Computed values

* otherwise hydrogen-terminated Si(001)-2×1 surface, reaction Si(SiH3)4(g) → Si(SiH3)3* + SiH3* (dissociative adsorption) at the two atoms of one dimer (bare Si and bare Si), 2.36 nm² cell: r2SCAN+rVV10 Si-Si distance at the transition state (a bond that the reaction forms, shorter of two) 2.67 Å, Si-Si distance at the transition state (a bond that the reaction forms, longer of two) 2.94 Å, Si-Si distance at the transition state (a bond that the reaction breaks) 2.43 Å, TS imaginary frequency (lower bound) 255 cm⁻¹